Compound, Symmetry, Functional, Lowest optical phonon frequency at Γ (imaginary shown as negative) [cm⁻¹]
TaRhZn2, P4mm, PET-OMat-S (machine-learned potential), 115.7